Formula; Space group; System; Functional; Remark; Result
vacuum-separated HfO₂ (101) slab containing 8 cation planes and constructed from the non-centrosymmetric orthorhombic structure (space group Pca2_1); -; polar c axis, 1 O replaced by N on the positive surface and 1 by F on the negative surface per 36 Å² cell; PBEsol on r²SCAN+rVV10 geometries; not checked against measurements; "surface energy (mean of both faces, relative to the crystal and free HF and NH3 and H2O at 0 K) 1.85 J m-2; energy relative to the bulk monoclinic (P21/c) phase and free HF and NH3 and H2O at 0 K 585.8 meV per cation; total energy of the corresponding bulk phase relative to the bulk m-phase (P21/c) 60.0 meV per cation; energy change from the bare film (per pair of charges put on the faces, taking up HF and NH3 and giving off H2O, negative if favorable) -0.537 eV; vacuum level difference between the polar faces (positive minus negative) -0.71 eV"
t-ZrO₂ (110) slab in vacuum (P42/nmc, 6 cation layers); -; pristine surface, indexed using lattice parameters 3.6, 3.6 and 5.2 Å; HSE06 on r²SCAN+rVV10 geometries; "not checked against measurements; it may have no barrier to the lower form; only metastable; the k-mesh can miss a band edge"; electron affinity E_vac − E_C (bulk E_C, avg. of both faces) 3.14 eV
surface-bound CO on silicon-terminated TaSi₂(101̄2); -; -; rev-vdW-DF2; this method missed its lab check on binding energies; "Gibbs adsorption energy within the harmonic approximation at 200 °C and 10 Pa -0.28 eV; Gibbs adsorption energy within the harmonic approximation at 300 °C and 10 Pa -0.05 eV; Gibbs adsorption energy within the harmonic approximation at 400 °C and 10 Pa 0.18 eV"
neutral N atom interacting with a neutral Cl atom in vacuum; -; lowest-lying electronic state obtained; scalar-relativistic r²SCAN; -; HOMO level at 1.4 Å separation -6.14 eV
amorphous In-Ga-Zn oxide (In:Ga:Zn = 5:1:6); -; "O atom (bonded to 2 In and 2 Zn; 2.30 Å from the defect) at an O vacancy holding one H (charge -1; as H on metal; the missing O was bonded to 2 In and 2 Zn; nearest metals In at 1.6 Å, In at 1.9 Å, In at 2.5 Å, Zn at 2.5 Å and Zn at 2.8 Å)"; r2SCAN; "such values missed their lab check; a learned potential made the glass; it may ionize in a larger cell; metals trap two of the electrons, and in HSE06 such forms are almost never as stable as charge +1; includes a lasting rearrangement of the glass"; "oxygen-17 quadrupolar coupling C_Q 3.19 MHz; asymmetry parameter η of the electric field gradient tensor 0.50"
pristine Pt(111); -; one impact of a neutral 4 eV Xe atom, 45° off-normal incidence, aimed along a line 1.17 Å from one top-layer Pt atom and 1.94 Å from another, substrate temperature 0 K, depths relative to the highest substrate atom, negative above it; r²SCAN molecular dynamics; one trajectory, not a mean; "change in potential energy ΔU at t = 1.3 fs -0.07 eV; change in potential energy ΔU at t = 27.2 fs -0.10 eV; change in potential energy ΔU at t = 53.6 fs -0.11 eV; change in potential energy ΔU at t = 80.2 fs 0.03 eV; change in potential energy ΔU at t = 107.7 fs 0.48 eV; change in potential energy ΔU at t = 137.3 fs 1.53 eV"
aqueous cleavage of the Si-O bond of Si(OSi(OH)3)(OH)2-OSi(OH)3 (a cluster model of SiO2) by acid hydrolysis with H3O⁺; -; 3 additional explicit water molecules, 1 M etchant, associative mechanism; r²SCAN-D4/SMD//B3LYP-D4; "this method missed its lab check; the change with temperature is unreliable; probably too high, as the hydronium must stay beside the bond"; "log₁₀(k_TST/s⁻¹) per bond (80 °C, [etchant] = 1 M) 0.0; log₁₀(k_TST/s⁻¹) per bond (160 °C, [etchant] = 1 M) 0.3"
(100) AgCl; -; reaction Ag* + Cl* + SMe2(g) → Ag vacancy + AgCl(SMe2)(g) at a top Ag atom (originally bonded to 4 Cl), 1.81 nm² surface cell; r²SCAN+rVV10; "not checked against measurements; the whole slab distorted, so it may not be the real surface"; overall reaction energy per atom removed 1.50 eV
(0001) LaF₃; -; ligand transfer F* + Hhfac → hfac* + HF, which hands hfac to a top La atom (originally bonded to 9 F), 1.33 nm² surface cell; HSE06-D3(BJ)//r²SCAN+rVV10; "r2SCAN+rVV10 missed its lab check on barriers; the barrier may be largely the molecule's release from another site; the saddle may be that of another motion"; "reaction barrier with respect to the adsorbed reactant 0.78 eV; transition-state energy relative to the separated reactants -0.29 eV; energy barrier of the back reaction from the adsorbed products 0.02 eV"
non-crystalline InGaZnO₄ formed by cooling at 3 kelvin per picosecond; -; O atom (bonded to 2 In, 1 Ga and 1 Zn at 1.93 to 2.24 Å), undefected host, quenched structure no. 5; LAK on r²SCAN geometries; "such values missed their lab check; a learned potential made the glass; the sign means little, as η is near 1"; oxygen-17 quadrupolar coupling C_Q 1.88 MHz
the gas-phase ion-pair formation e⁻ + GaMe2Et → GaMeEt⁺ + CH3⁻ + e⁻; -; -; ωB97M-V//ωB97X-D3(BJ); not checked against measurements; E_th (thermochemical, 0 K) 8.99 eV
Nb; Im-3m; free-standing 2.99 nm thick (100) film, 18 atomic layers; PBEsol on rescaled r²SCAN geometries; not checked against measurements; "energy per atom relative to the bulk crystal at 0 K 0.193 eV per atom; effective surface energy γ_eff at 0 K (excess energy per nominal area) 2.58 J m-2"